According to transition-state theory on PBEsol with r2SCAN+rVV10's prefactor, a single Ga adatom on monolayer MoS2 (remark: the same calculation in r2SCAN+rVV10 missed its lab check on barriers) has an adatom hop rate per path along the easy diffusion direction at 25 °C of 1.2e+10 s⁻¹, an adatom hop rate per path along the easy diffusion direction at 100 °C of 4.2e+10 s⁻¹ and an adatom hop rate per path along the easy diffusion direction at 250 °C of 1.7e+11 s⁻¹.
According to transition-state theory on rev-vdW-DF2 with r2SCAN+rVV10's prefactor, a single Cl adatom on bare Si(100), with buckled dimers (p(2×2)) (remark: the same calculation in r2SCAN+rVV10 missed its lab check on barriers; the search for paths was incomplete) has an adatom hop rate per path along the easy diffusion direction at 25 °C of 7e-07 s⁻¹, an adatom hop rate per path along the easy diffusion direction at 100 °C of 0.0040 s⁻¹, an adatom hop rate per path along the easy diffusion direction at 250 °C of 77 s⁻¹ and an adatom hop rate per path along the easy diffusion direction at 400 °C of 18000 s⁻¹.
At the transition-state theory on r2SCAN+rVV10 level, a lone Sb ad-atom on Al(111) (remark: this method missed its lab check on barriers) shows an adatom hop rate per path along the easy diffusion direction at 25 °C of 5.1e+08 s⁻¹, an adatom hop rate per path along the easy diffusion direction at 100 °C of 2.7e+09 s⁻¹, an adatom hop rate per path along the easy diffusion direction at 250 °C of 1.8e+10 s⁻¹ and an adatom hop rate per path along the easy diffusion direction at 400 °C of 5.2e+10 s⁻¹.
At the transition-state theory on PBEsol level, a lone cobalt adatom on a pseudomorphic Ni monolayer film on Cu(111) (remark: not checked against measurements; the added element's arrangement is assumed; only a scale, as the barrier is under 3 kT) shows an adatom hop rate per path along the easy diffusion direction at 250 °C of 1.9e+11 s⁻¹ and an adatom hop rate per path along the easy diffusion direction at 400 °C of 3.6e+11 s⁻¹.
At the transition-state theory on r2SCAN+rVV10 with PBEsol's prefactor level, a single Ag adatom on Rh(111) under 3% of biaxial tension (remark: not checked against measurements; the slab's magnetism may be an artefact) shows an adatom hop rate per path along the easy diffusion direction at 25 °C of 3.4e+10 s⁻¹.
According to transition-state theory on PBEsol with r2SCAN+rVV10's prefactor, a single Pd atom adsorbed on 4H-SiC(0001) whose top-layer Si atoms each carry one H (remark: the same calculation in r2SCAN+rVV10 missed its lab check on barriers) has an adatom hop rate per path along the easy diffusion direction at 25 °C of 2.2e+10 s⁻¹ and an adatom hop rate per path along the easy diffusion direction at 100 °C of 5.7e+10 s⁻¹.
According to transition-state theory on RPBE with PBEsol's prefactor, a lone Al atom adsorbed on Pt(111) with both in-plane lattice constants expanded by 1.5% (remark: not checked against measurements) has an adatom hop rate per path along the easy diffusion direction at 25 °C of 6.1e+08 s⁻¹, an adatom hop rate per path along the easy diffusion direction at 100 °C of 3.7e+09 s⁻¹, an adatom hop rate per path along the easy diffusion direction at 250 °C of 2.9e+10 s⁻¹ and an adatom hop rate per path along the easy diffusion direction at 400 °C of 9.1e+10 s⁻¹.
At the transition-state theory on rev-vdW-DF2 level, Na adatom on adsorbate-free, siloxane-terminated α-quartz SiO2(0001), single-adatom limit (remark: the same calculation in r2SCAN+rVV10 missed its lab check on barriers; the search for paths was incomplete; a saddle lies slightly off the traced path; the prefactor is assumed, and may be tenfold off) shows an adatom hop rate per path along the easy diffusion direction at 25 °C of 2.3e+10 s⁻¹, an adatom hop rate per path along the easy diffusion direction at 100 °C of 8.8e+10 s⁻¹ and an adatom hop rate per path along the easy diffusion direction at 250 °C of 4.5e+11 s⁻¹.